First-principles data

Crystal; Space group; Case; Method; Result
monoclinic ordered Ga0.5Al0.5As0.25Sb0.75; No. 5; substitutional Si impurity at the As site (Si(As)), 1 in 4; r2SCAN; "unit-cell edge length a 13.52 Å; b 6.018 Å; unit-cell parameter c 6.019 Å; average nearest-neighbor distance at the 4-coordinate dopant site 2.433 Å; ΔV_atom/V_atom -0.139 %"
orthorhombic KSrBr3; No. 63; (100) surface plane, 8.8 Å film; r2SCAN; ionization potential (IP) 6.5 eV
triclinic TaW3S5Se3; No. 1; -; rev-vdW-DF2; density of electronic states g(E) within roughly 0.4 eV on either side of the Fermi level 0.265 states/eV per atom
hexagonal Be2Ru; No. 194; (10-10) surface plane, 3.7 Å film; LDA; density of electronic states g(E) within roughly 0.2 eV on either side of the Fermi level 0.664 states/eV per atom